Computed values

With CHGNet 0.3.0 (machine-learned potential), we obtain for VWO5 (space group Pmn2_1, orthorhombic) a modulus of rigidity (Hill average) of 33.26 GPa, an isotropic Young's modulus in the Voigt–Reuss–Hill (VRH) scheme of 91.03 GPa, an isotropic Poisson ratio (VRH) of 0.368, a v_L (polycrystal) of 5.361 km s⁻¹, an isotropic aggregate V_S of 2.447 km s⁻¹ and an elastic Debye temperature θ_D of 345.4 K.
Calculations on Ru2NiAgAl4 (space group R-3m, rhombohedral) with DFT (LDA) yield a density of states within about 0.2 eV of the Fermi energy of 0.489 states/eV per atom.
With DFT (PBE), we obtain for MnP-type PtGe (space group Pnma) (+1% biaxial strain in the (001) plane, other dimensions held) a density of states within about 0.2 eV of the Fermi energy of 0.280 states/eV per atom, a total energy per atom referenced to zero strain of 3.422 meV per atom and a mean biaxial stress (tension positive) of 3.058 GPa.
With DFT (PBE), we obtain for GeSi2N4 (space group Pm, monoclinic) (-2.4% biaxial strain in the (100) plane) a d_max from Ge to its first coordination shell of 1.862 angstrom and a perpendicular strain ε_⊥ along the (100) normal of 1.829 %.
Calculations on rocksalt zinc sulphide (space group Fm-3m, cubic) with DFT (PBE) yield a ρ_calc of 4.891 g/cm³, an average nearest-neighbor distance of 2.548 angstrom, a lattice constant a of 5.096 angstrom and a shortest Zn–X distance (X any atom) of 2.548 angstrom. As measured, ZnS (phase not stated) has a density of 4.09 g/cm³ (Irtran 2).
With DFT (PBEsol), we obtain for In3Sn (space group C2/m, monoclinic) a lattice constant a of 5.800 angstrom, a cell length b of 3.281 angstrom, a unit-cell parameter c of 10.99 angstrom, a ρ_calc of 7.426 g/cm³, an average nearest-neighbor distance of 3.252 angstrom and a β angle of the conventional unit cell of 97.92 °.
With DFT (PBE), we obtain for CdSn2O5 (space group Cmcm, orthorhombic) a ΔH_f of -1.4 eV per atom.
Calculations on Sc2Ge2Te5 (space group P-3m1, trigonal) with r2SCAN+rVV10 yield a min. optical phonon freq. at Γ (imag. as negative) of -28.77 cm⁻¹.
With HSE06@PBE, we obtain for a sheet of SbNbC2 (-1.2% uniaxial strain in its plane, at right angles to a shortest lattice vector) a theoretical band gap E_g of 1.3 eV.
With rev-vdW-DF2, we obtain for In2CuSn3 (space group P6_3/mmc, hexagonal) (on the lattice of Au2CuSn3) (remark: doubtful) a density of states within about 0.4 eV of the Fermi energy of 0.421 states/eV per atom.
Calculations on Pd4Ni3 (space group R-3m, rhombohedral) with MACE-MPA-0 (machine-learned potential) yield a C44 of 59.03 GPa.
With EAM (force field), we obtain for hexagonal close-packed titanium (-0.8% biaxial strain in the (0001) plane) (remark: without LO-TO splitting) a highest-frequency Γ mode without LO–TO splitting of 289 cm⁻¹.
With DFT (PBEsol), we obtain for ordered Zr0.5Ti0.5NbN2 (space group R3m, rhombohedral) (-1% biaxial strain in the (0001) plane) an average volume per atom of 10 Å³ per atom.
With PET-OMat-S (machine-learned potential), we obtain for LiPdGaF6 (space group P-31c, trigonal) (+2% biaxial strain in the (0001) plane, other dimensions held) a total energy per atom referenced to zero strain of 4.803 meV per atom and a mean biaxial stress (tension positive) of 3.071 GPa.
Calculations on HfZr2MoSi4 (space group Pmmm) with PET-OMAD-S (machine-learned potential) yield a min. optical phonon freq. at Γ (imag. as negative) of -116.3 cm⁻¹.
With DFT (r2SCAN), we obtain for Ni4AgCuIn2 (space group Pm, monoclinic) a density of states within about 0.2 eV of the Fermi energy of 0.497 states/eV per atom.
With revPBE, we obtain for SnTiC2 (space group R-3m, rhombohedral) (-1.2% biaxial strain in the (0001) plane) a density of states within about 0.2 eV of the Fermi energy of 0.230 states/eV per atom, an average electron speed at the Fermi level of 5.069 10⁵ m/s, a total energy per atom referenced to zero strain of 4.924 meV per atom and a mean biaxial stress (tension positive) of -5.432 GPa.
With PET-OMat-S (machine-learned potential), we obtain for ordered In0.5Al0.5Sb (space group P-4m2, tetragonal) (+1.5% biaxial strain in the (001) plane, other dimensions held) a total energy per atom referenced to zero strain of 4.310 meV per atom and a mean biaxial stress (tension positive) of 1.334 GPa.
Calculations on SbBN2 (space group P-3m1) with rev-vdW-DF2 (remark: doubtful) yield an effective mass of electrons of 0.58 m₀.
With GW (G0W0 from PBEsol), we obtain for ordered AlAs0.5Sb0.5 (space group P3m1, trigonal) a theoretical minimum direct band gap of 1.041 eV.
Calculations on AsGa3N4 (space group P3m1) with PET-OMat-S+D3(BJ) (machine-learned potential) yield a ΔH_f of -0.2 eV per atom.
With PET-OMat-S (machine-learned potential), we obtain for V2CrTa3C6 (space group C2/m, monoclinic) a min. optical phonon freq. at Γ (imag. as negative) of 99.07 cm⁻¹.
Calculations on HfTi3NbN5 (space group I4mm, tetragonal) with DFT (LDA) (remark: doubtful: it includes the strain energy of another functional's geometry) yield a ΔH_f of -2.0 eV per atom.
With SevenNet-l3i5 (machine-learned potential), we obtain for ordered In0.5Ga0.25Al0.25Sb (space group Pmm2, orthorhombic) a min. optical phonon freq. at Γ (imag. as negative) of 36.39 cm⁻¹.
With DFT (PBE), we obtain for B2 AuMg (space group Pm-3m, cubic) (+3.6% uniaxial strain along [001]) (remark: without LO-TO splitting) a highest-frequency Γ mode without LO–TO splitting of 190 cm⁻¹.
Calculations on Li6CuCl8 (space group Fm-3m, cubic) with MACE-MPA-0 (machine-learned potential) (remark: without LO-TO splitting) yield a highest-frequency Γ mode without LO–TO splitting of 351 cm⁻¹.
With DFT (PBEsol), we obtain for ordered Hf0.5Ti0.5S2 (space group Pc, monoclinic) an average volume per atom of 18 Å³ per atom.
Calculations on Ga5N2P2As (space group R3m) with DFT (PBE) yield a density of states within about 0.2 eV of the Fermi energy of 0.064 states/eV per atom.
Calculations on vanadium(II) bromide (VBr2) (space group P-3m1, trigonal) (on the lattice of VI2) with DFT (r2SCAN) yield an effective mass of electrons of 1.33 m₀.
With DFT (PBE), we obtain for ZrTi2N3 (space group Immm, orthorhombic) (-0.5% biaxial strain in the (010) plane) a d_max from Zr to its first coordination shell of 2.232 angstrom and a perpendicular strain ε_⊥ along the (010) normal of 0.214 %.
With HSE06@PBE, we obtain for InGaP2 (space group P3m1) (-0.75% biaxial strain in the (10-10) plane) a theoretical minimum direct band gap of 1.305 eV. In experiments on unstrained Ga0.5In0.5P (alloy, F-43m), the band gap is 1.9 eV (298 K, direct, random alloy (disordered Ga/In)).
Calculations on ordered Ge0.5Si2.5N4 (space group Pm, monoclinic) (+1.5% biaxial strain in the (001) plane) with GFN1-xTB (tight binding) yield an effective mass of electrons of 0.96 m₀.